Calculated properties

Cs2MoOCl5 [I4mm] / DFT-r2SCAN (remark: without LO-TO splitting) / top zone-centre optical mode 973 cm^-1
MoNi4 [I4/m], +1.5% biaxial strain in the (001) plane / SevenNet-0 (machine-learned potential) (remark: without LO-TO splitting) / top zone-centre optical mode 242 cm^-1